Calculations on Ga2O3-SiO2-WO3-ZnO glass (23.8 mol% WO3, 23.8 mol% ZnO and 19 mol% Ga2O3, balance SiO2) with r²SCAN (remark: a learned potential made the glass) yield a static dielectric constant of 8.49.
With r²SCAN, we obtain for Y2O3-SiO2-B2O3-Al2O3 glass (28.8 mol% Y2O3, 9.4 mol% B2O3 and 5.8 mol% Al2O3, balance SiO2) (remark: a learned potential made the glass) a static dielectric constant of 9.39.
With r²SCAN, we obtain for Sb0.4Se0.3S0.3 glass (remark: a learned potential made the glass) a static dielectric constant of 26.1.
With r²SCAN, we obtain for SiO2-Na2O-Al2O3 glass (13.9 mol% Na2O and 12.7 mol% Al2O3, balance SiO2) (remark: a learned potential made the glass) a static dielectric constant of 5.55.
Calculations on Al0.47Si0.35Y0.18OxNy glass (N/(N+O) = 0.2) with r²SCAN (remark: a learned potential made the glass) yield a formation energy E_f of -2.764 eV atom⁻¹.
Calculations on Al2O3-La2O3-Ta2O5 glass (36 mol% La2O3 and 28 mol% Ta2O5, balance Al2O3) with HSE06 (remark: a learned potential made the glass) yield a calculated band gap including tail states of 5.17 eV.
Calculations on Ge0.2Si0.1Te0.3Se0.4 glass with r2SCAN+rVV10 (remark: a learned potential made the glass) yield a density of 4.511 g/cm³, an E of 17.2 GPa, a mean coordination number (MCN) of 2.62, an average bond length of 2.471 Å and a ΔE_f of -0.149 eV atom⁻¹.
Calculations on SiO2-Al2O3-SrO glass (25.4 mol% Al2O3 and 20.1 mol% SrO, balance SiO2) with a learned potential yield a density of 2.848 g/cm³, a number density of 71.41 atoms/nm³ and an average cation coordination of 4.574.
Calculations on N0.5Si0.5 glass (ρ = 2.854 g/cm³) with r2SCAN with HSE06's shift (remark: a learned potential made the glass; this method failed a lab check: refractive index) yield a n (λ = 633 nm) of 2.472.
Calculations on SiO2-B2O3 glass (31.6 mol% B2O3, balance SiO2) with r²SCAN (remark: a learned potential made the glass) yield a static dielectric constant of 3.61.
Calculations on Ge15Sb15Se70 glass with r²SCAN (remark: a learned potential made the glass) yield a static dielectric constant of 13.3.
With r²SCAN, we obtain for amorphous Si27Ag15S58 (remark: a learned potential made the glass) a static dielectric constant of 8.45.